Calculated properties

- GaAsSeS3 (space group #1): r2SCAN+rVV10 rms displacement of Ga along the a axis at 298 K 0.108 Å, b-axis RMS displacement of Ga at 298 K 0.110 Å, rms thermal displacement of Ga atoms parallel to c at 298 K 0.107 Å, rms displacement of As along the a axis at 298 K 0.099 Å, b-axis RMS displacement of As at 298 K 0.102 Å, rms thermal displacement of As atoms parallel to c at 298 K 0.096 Å